Simulation summary

Calculations on CsInGa2I8 (R-3) with r2SCAN+rVV10 yield a ⟨q<sub>Bader</sub>⟩(Cs) of 0.85 e, a ⟨q<sub>Bader</sub>⟩(In) of 0.67 e, a ⟨q<sub>Bader</sub>⟩(Ga) of 1.05 e and a ⟨q<sub>Bader</sub>⟩(I) of -0.45 e.

With r2SCAN+rVV10, we obtain for Y<sub>4</sub>CBi<sub>2</sub> (I4/mmm, tetragonal) a ⟨q<sub>Bader</sub>⟩(Y) of 1.56 e, a ⟨q<sub>Bader</sub>⟩(C) of -2.35 e and a ⟨q<sub>Bader</sub>⟩(Bi) of -1.94 e.

With r2SCAN, we obtain for Cs2PdH4F10 (P21/c) a ⟨q<sub>Bader</sub>⟩(Cs) of 0.96 e, a ⟨q<sub>Bader</sub>⟩(Pd) of 1.90 e, a ⟨q<sub>Bader</sub>⟩(H) of 0.75 e and a ⟨q<sub>Bader</sub>⟩(F) of -0.68 e.

Calculations on Na<sub>3</sub>Mg<sub>2</sub>NpSe<sub>6</sub> (C2/m, monoclinic) with r2SCAN yield a ⟨q<sub>Bader</sub>⟩(Na) of 0.86 e, a ⟨q<sub>Bader</sub>⟩(Mg) of 1.69 e, a ⟨q<sub>Bader</sub>⟩(Np) of 1.92 e and a ⟨q<sub>Bader</sub>⟩(Se) of -1.31 e.

With r2SCAN, we obtain for Ca3Pd2Sn3 (C2/m) a ⟨q<sub>Bader</sub>⟩(Ca) of 1.37 e, a ⟨q<sub>Bader</sub>⟩(Pd) of -1.01 e and a ⟨q<sub>Bader</sub>⟩(Sn) of -0.70 e.

With r2SCAN, we obtain for Y3Mg2Cu3 (P63/mcm) a ⟨q<sub>Bader</sub>⟩(Y) of 1.34 e, a ⟨q<sub>Bader</sub>⟩(Mg) of 1.41 e and a ⟨q<sub>Bader</sub>⟩(Cu) of -2.28 e.

With r2SCAN+U, we obtain for Cs<sub>2</sub>Ca<sub>2</sub>NpO<sub>6</sub> (C2/m, monoclinic) a ⟨q<sub>Bader</sub>⟩(Cs) of 0.84 e, a ⟨q<sub>Bader</sub>⟩(Ca) of 1.57 e, a ⟨q<sub>Bader</sub>⟩(Np) of 2.75 e and a ⟨q<sub>Bader</sub>⟩(O) of -1.26 e.

Calculations on GeAsP (P1, triclinic) with r2SCAN+rVV10 yield a ⟨q<sub>Bader</sub>⟩(Ge) of 0.35 e, a ⟨q<sub>Bader</sub>⟩(As) of -0.02 e and a ⟨q<sub>Bader</sub>⟩(P) of -0.33 e.

Calculations on La<sub>3</sub>Ni<sub>7</sub>Ga<sub>2</sub> (R-3m, rhombohedral) with r2SCAN yield a ⟨q<sub>Bader</sub>⟩(La) of 1.25 e, a ⟨q<sub>Bader</sub>⟩(Ni) of -0.53 e and a ⟨q<sub>Bader</sub>⟩(Ga) of -0.02 e.

With r2SCAN+rVV10, we obtain for LiBaSbS<sub>3</sub> (Pbam, orthorhombic) a ⟨q<sub>Bader</sub>⟩(Li) of 0.88 e, a ⟨q<sub>Bader</sub>⟩(Ba) of 1.51 e, a ⟨q<sub>Bader</sub>⟩(Sb) of 1.15 e and a ⟨q<sub>Bader</sub>⟩(S) of -1.18 e.

With r2SCAN, we obtain for MgIn<sub>14</sub>Bi (Amm2, orthorhombic) a ⟨q<sub>Bader</sub>⟩(Mg) of 1.40 e, a ⟨q<sub>Bader</sub>⟩(In) of -0.05 e and a ⟨q<sub>Bader</sub>⟩(Bi) of -0.63 e.

Calculations on C10H8Br2CdCl2N2 (P21/c) with r2SCAN+rVV10 yield a ⟨q<sub>Bader</sub>⟩(N) of -1.33 e, a ⟨q<sub>Bader</sub>⟩(H) of 0.11 e, a ⟨q<sub>Bader</sub>⟩(Cd) of 1.15 e, a ⟨q<sub>Bader</sub>⟩(C) of 0.23 e, a ⟨q<sub>Bader</sub>⟩(Br) of -0.62 e and a ⟨q<sub>Bader</sub>⟩(Cl) of -0.23 e.

With r2SCAN, we obtain for YFeC (P42/mmc) a ⟨q<sub>Bader</sub>⟩(Y) of 1.81 e, a ⟨q<sub>Bader</sub>⟩(Fe) of 0.05 e and a ⟨q<sub>Bader</sub>⟩(C) of -1.86 e.

Calculations on Ca2ScPd5Zn2 (P4/mbm) with r2SCAN yield a ⟨q<sub>Bader</sub>⟩(Ca) of 1.39 e, a ⟨q<sub>Bader</sub>⟩(Sc) of 1.62 e, a ⟨q<sub>Bader</sub>⟩(Pd) of -0.95 e and a ⟨q<sub>Bader</sub>⟩(Zn) of 0.17 e.

With r2SCAN, we obtain for HfTiCu<sub>4</sub> (Cmmm, orthorhombic) a ⟨q<sub>Bader</sub>⟩(Hf) of 1.46 e, a ⟨q<sub>Bader</sub>⟩(Ti) of 1.26 e and a ⟨q<sub>Bader</sub>⟩(Cu) of -0.68 e.

Calculations on BaSiTeO<sub>6</sub> (P-31c, trigonal) with r2SCAN yield a ⟨q<sub>Bader</sub>⟩(Ba) of 1.71 e, a ⟨q<sub>Bader</sub>⟩(Si) of 3.31 e, a ⟨q<sub>Bader</sub>⟩(Te) of 3.42 e and a ⟨q<sub>Bader</sub>⟩(O) of -1.41 e.